{"formula": "Co2 Ni1 Si2 Ti1", "sg": "Pmn21", "case": "(100)-oriented surface, 3.6 Å film", "xc": "GGA-PBEsol", "surface energy [J/m2]": 2.30}
{"formula": "Mn5 Nb4 Zr1", "sg": "P4/mmm", "case": "(101)-oriented surface, 11.9 Å film", "xc": "HSE06 hybrid DFT", "remark": "doubtful: it includes the strain energy of another functional's geometry", "surface energy [J/m2]": 1.56}
{"formula": "Bi1 In2 Te1", "sg": "Cmcm", "case": "(110)-oriented surface, 9.1 Å film", "xc": "r2SCAN+SOC", "remark": "doubtful: it includes the strain energy of another functional's geometry", "surface energy [J/m2]": 0.23}
{"formula": "Sr2Sn2Bi", "sg": "Cmmm", "case": "(110) surface, 13.1 Å film", "xc": "HISS", "remark": "doubtful: it includes the strain energy of another functional's geometry", "surface energy [J/m2]": 0.54}
{"formula": "Ga2 Rh2 Y1", "sg": "P4/nmm", "case": "(100)-oriented surface, 8.4 Å film", "xc": "r2SCAN+SOC", "remark": "doubtful: it includes the strain energy of another functional's geometry", "surface energy [J/m2]": 1.48}
{"formula": "Al1 B1 N1 P1", "sg": "P3m1", "case": "(11-20)-oriented surface, 7.9 Å film", "xc": "WC", "remark": "doubtful: it includes the strain energy of another functional's geometry", "surface energy [J/m2]": 1.42}
{"formula": "Cu1 In3", "sg": "P21/m", "case": "(010)-oriented surface, 7.9 Å film", "xc": "r2SCAN meta-GGA", "surface energy [J/m2]": 0.65}
{"formula": "Cu2 Hf1", "sg": "P6/mmm", "case": "(11-20)-oriented surface, 6.3 Å film", "xc": "HSE06 hybrid DFT", "remark": "doubtful: it includes the strain energy of another functional's geometry", "surface energy [J/m2]": 1.99}
{"formula": "Ga1 Mg1 Sc1", "sg": "Pnma", "case": "(001)-oriented surface, 4.1 Å film", "xc": "BEEF-vdW", "remark": "doubtful: it includes the strain energy of another functional's geometry", "surface energy [J/m2]": 1.16}
{"formula": "In1 Te1 Zr1", "sg": "I4/mmm", "case": "(100)-oriented surface, 8.0 Å film", "xc": "GAM", "remark": "doubtful: it includes the strain energy of another functional's geometry", "surface energy [J/m2]": 0.74}
{"formula": "Ca1 Cd2 Cs2 S4", "sg": "C2/m", "case": "(010)-oriented surface, 8.4 Å film", "xc": "HSE06 hybrid DFT", "surface energy [J/m2]": 0.48}
{"formula": "IrNi5", "sg": "Cm", "case": "(010) surface, 6.4 Å film", "xc": "HSE06 hybrid DFT", "remark": "doubtful: it includes the strain energy of another functional's geometry", "surface energy [J/m2]": 1.85}
{"formula": "Ag1 Mo1 Pt2", "sg": "P4/mmm", "case": "(110)-oriented surface, 5.9 Å film", "xc": "HSE06 hybrid DFT", "remark": "doubtful: it includes the strain energy of another functional's geometry", "surface energy [J/m2]": 2.11}
{"formula": "MnCo2Al3", "sg": "P4/mmm", "case": "(110) surface, 6.0 Å film", "xc": "r2SCAN meta-GGA", "remark": "doubtful", "surface energy [J/m2]": 2.07}
{"formula": "Ag1 Cu4", "sg": "P4/mmm", "case": "(110)-oriented surface, 7.6 Å film", "xc": "DFT-LDA", "remark": "doubtful: it includes the strain energy of another functional's geometry", "surface energy [J/m2]": 1.70}
{"formula": "Ag1 In1", "sg": "P6/mmm", "case": "(10-10)-oriented surface, 18.1 Å film", "xc": "PET-OMat-S (machine-learned potential)", "surface energy [J/m2]": 0.41}